{"formula": "aluminum orthotantalate (AlTaO4)", "sg": "C2/m, no. 12", "case": "(0 0 1) slab", "xc": "band alignment (HSE06, as a correction to r²SCAN)", "remark": "about 0.4 eV more on a face of like energy", "barrier for holes from cubic SiC by HSE06 [eV]": 1.72}